Crystal; Space group; Case; Functional; Result
IrAl5; Pmmm; +2.4% biaxial strain in the (010) plane, other dimensions held; optB88-vdW; mean density of states in a window of roughly ±0.2 eV centred on E_F 0.368 states/eV per atom
HfTe4; P4/mcc; -; LAK; volume 34.0 A^3/atom
Ba2MgCdZn2Se6; C2/m; biaxial ε_∥ = -1.6%, (010) plane; GGA-PBEsol; calculated E_g^dir 1.769 eV
NaCuO; I4/mmm; -; PET-OMAD-S (machine-learned potential); "average lattice thermal conductivity at room temperature 3.636 W m-1 K-1; phonon thermal conductivity perpendicular to the c-axis at room temperature 3.838 W m-1 K-1; lattice thermal conductivity κ_L along c at room temperature 3.232 W m-1 K-1; mean κ_lat of the monoisotopic crystal at room temperature 3.657 W m-1 K-1"